DFT results

PdRhZr (space group Cm, #8)
functional: r2SCAN
volume: 16.5 Å^3/atom

Cs₃I₈Mn₂Tl (space group P-3m1, #164)
functional: r2SCAN+U+rVV10
net spin moment: 0.00 Bohr magnetons per atom

CrIrRhV (space group Pmmm, #47)
functional: r2SCAN
DOS at the Fermi level (SOC included): 0.65 per eV per atom
cohesive energy E_c including the spin-orbit interaction: 5.29 eV/atom

AcLaSe₄Y₂ (space group P2/m, #10)
functional: r2SCAN+rVV10
first-neighbor distance r(Y–Se): 2.86 Å
first-neighbor distance r(La–Se): 3.08 Å
first-neighbor distance r(Ac–Se): 3.10 Å